Simulation summary

With r2SCAN meta-GGA, we obtain for Al2ZnPt3Zr3 [Amm2] a B_0 of 165 GPa.
Calculations on CuN4H12I4 [C2/m] with r2SCAN+rVV10 yield a ΔE_f of -0.40 eV/atom.
Calculations on 2H-tantalum ditelluride with HSE06 hybrid DFT yield a magnitude of the largest Ta magnetic moment within atomic spheres of 0.42 μB.
With r2SCAN meta-GGA, we obtain for ZnPmSbO [P4/nmm] a ΔE_f of -1.86 eV/atom.
With r2SCAN+rVV10, we obtain for LaCaTlCl6 [P-31c] a mean net atomic charge of Tl from Bader analysis of 0.79 e, a mean net atomic charge of Ca from Bader analysis of 1.60 e, a mean net atomic charge of La from Bader analysis of 2.12 e and a mean net atomic charge of Cl from Bader analysis of -0.75 e.
Calculations on AlGaY2C [P4/mmm] with r2SCAN meta-GGA yield a real permittivity ε′ at 633 nm of -3.6 and an imaginary permittivity ε″ at 633 nm of 26.
With r2SCAN+rVV10, we obtain for ordered HgTe0.5S0.5 [I-42d] a number of 5d electrons per mercury atom in filled states of 10, a normalized first moment of the occupied Hg 5d projected density of states about E_F of -6.86 eV, a number of 5s electrons per tellurium atom in filled states of 1.9, a normalized first moment of the occupied Te 5s projected density of states about E_F of -11.19 eV, a number of 5p electrons per tellurium atom in filled states of 4.8 and a normalized first moment of the occupied Te 5p projected density of states about E_F of -2.29 eV.
Calculations on SnMnCu2TeSe3 [Cm] with r2SCAN+rVV10 yield a K/G of 2.92, a longitudinal speed of sound of 3.95 km/s, a transverse elastic wave velocity v_t of 1.91 km/s, a Debye-averaged speed of sound of 2.15 km/s, a Debye temperature of 220 K and a minimum lattice thermal conductivity κ_min of 0.51 W/(m K).
With r2SCAN meta-GGA, we obtain for LiMgHf2Rh4 [R-3m] an unscreened Drude ħω_p of 4.75 eV, a lowest plasmon energy of 10.74 eV, a plasmonic quality factor −ε_1/ε_2 at 633 nm of 0.61, a fraction of incident sunlight absorbed by an opaque specimen of 39 %, a visible light transmission (VLT) through a 10 nm film of 43 % and a hyperbolic bandwidth of 0.00 eV.
Calculations on K3TeF7 [Cm] with r2SCAN+SOC yield a spin splitting ΔE_VB of 0.00 meV, a spin splitting of the conduction band of 36 meV and a spin-splitting parameter α of the conduction band of 0.18 eV Å.
Calculations on antiperovskite manganese copper nitride [Pm-3m] with r2SCAN meta-GGA yield a mean net atomic charge of Mn from Bader analysis of 0.79 e, a mean net atomic charge of Cu from Bader analysis of -0.69 e and a mean net atomic charge of N from Bader analysis of -1.68 e.
With r2SCAN+rVV10 shifted to the HSE06 gap, we obtain for RbI2Br [Cm] a 589 nm refractive index for polarization 46° off the c-axis of 1.76, a refractive index n_b at 589 nm of 1.78 and an index of refraction at 589 nm along a principal axis tilted 33° from a of 3.12.
With r2SCAN meta-GGA, we obtain for CuAg9 [Cmmm] a number of 3d electrons per copper atom in filled states of 9.9, a normalized first moment of the occupied Cu 3d projected density of states about E_F of -2.38 eV, a number of 4d electrons per silver atom in filled states of 9.9 and a normalized first moment of the occupied Ag 4d projected density of states about E_F of -4.82 eV.
Calculations on GaAgSr6 [I4/mmm] with r2SCAN meta-GGA yield an atomic volume of 42.1 Å3/atom.
Calculations on Mg2Pt3Al2 [R-3m] with r2SCAN meta-GGA yield an unscreened Drude ħω_p of 5.41 eV, an unscreened plasma energy (minimum over polarisation directions) of 2.21 eV, a lowest plasmon energy of 16.85 eV, a plasmonic quality factor −ε_1/ε_2 at 633 nm of 0.20, a fraction of incident sunlight absorbed by an opaque specimen of 38 % and a visible light transmission (VLT) through a 10 nm film of 23 %.
With r2SCAN+rVV10, we obtain for α-lanthanum sulfide a K/G of 2.00, a longitudinal speed of sound of 5.02 km/s, a transverse elastic wave velocity v_t of 2.75 km/s, a Debye-averaged speed of sound of 3.07 km/s, a Debye temperature of 312 K and a minimum lattice thermal conductivity κ_min of 0.68 W/(m K). In the lab, it shows a Debye temperature of 317 K (α).
With r2SCAN+rVV10, we obtain for InGeS3 [C2/m] a C46 of 3.9 GPa.
Calculations on C12H8Ag2N4 [C2/c] with r2SCAN+SOC yield a r2SCAN+SOC band gap of 2.67 eV.
Calculations on In2Cu [Fddd] with r2SCAN meta-GGA yield an imaginary dielectric function ε_2 (interband only) at 0.5 eV of 161, an imaginary dielectric function ε_2 (interband only) at 0.75 eV of 78, an imaginary dielectric function ε_2 (interband only) at 1 eV of 51, an imaginary dielectric function ε_2 (interband only) at 1.25 eV of 46, an imaginary dielectric function ε_2 (interband only) at 1.5 eV of 41 and an imaginary dielectric function ε_2 (interband only) at 2 eV of 25.
With r2SCAN+rVV10, we obtain for C16H10CrO6S [P2_1/m] an energy above the convex hull of 354 meV/atom, a cohesive energy of 5.29 eV/atom and a density ρ of 1.62 g/cm^3.
Calculations on CaKRb3Cl6 [R-3c] with r2SCAN+rVV10 yield an ab-plane effective electron mass of 0.47 m_e and a m_e*[001] of 0.43 m_e.
With r2SCAN meta-GGA, we obtain for Li5Sn2 [R-3m] a Sn 5s PDOS at E_F (states/eV/Sn atom) of 0.013 and a Sn 5p PDOS at E_F (states/eV/Sn atom) of 0.43.
Calculations on Au2La2Ca [P4/mbm] with r2SCAN meta-GGA yield an atomic volume of 29.0 Å3/atom.
With r2SCAN+U shifted to the HSE06 gap, we obtain for UNaBr5 [C2/c] a refractive index n (λ → ∞) of 1.79, an optical permittivity ε_opt of 3.22, an index of refraction at 589 nm of 1.84, an optical birefringence (λ → ∞) of 0.071, a birefringence at 589 nm of 0.084 and an Abbe value of 22.
Calculations on orthorhombic PdSe2 [Pbca] with r2SCAN+rVV10 yield a Pd 4d PDOS at E_F (states/eV/Pd atom) of 0.045 and a Se 4p PDOS at E_F (states/eV/Se atom) of 0.034.
Calculations on ordered TiGa0.5Al2.5 [Pbam] with r2SCAN meta-GGA yield a real permittivity ε′ at 633 nm of 5.3 and an imaginary permittivity ε″ at 633 nm of 14.
With r2SCAN meta-GGA, we obtain for Sr2Au3Zn4Bi [P-4m2] a ρ × λ (worst axis) of 99.9 ×10⁻¹⁶ Ω m².
With r2SCAN+U, we obtain for TiRb3F6 [P-1] an E_VBM − E_VBM(opposite spin) of 4.62 eV and a width of the fully spin-polarized energy window above the CBM of 0.56 eV.
With r2SCAN meta-GGA, we obtain for SnCo2Ti2 [R-3m] a local magnetic moment on Ti of -0.54 μB, a local magnetic moment on Co of 1.38 μB and a local magnetic moment on Sn of 0.03 μB.
Calculations on MnNiAl2 [P4/mmm] with r2SCAN meta-GGA yield a mean net atomic charge of Mn from Bader analysis of -0.91 e, a mean net atomic charge of Ni from Bader analysis of -1.70 e and a mean net atomic charge of Al from Bader analysis of 1.31 e.
Calculations on MgTi2V [P4/mmm] with r2SCAN+SOC yield a m_orb(Ti) for M ∥ c of -0.003 μB, a m_orb(V) for M ∥ c of -0.021 μB, a m_orb(Ti) for M ∥ a of -0.003 μB and a m_orb(V) for M ∥ a of -0.018 μB.
With r2SCAN meta-GGA, we obtain for Hf3Pt4Bi2Sb2 [I-42m] a ΔE_f of -0.84 eV/atom.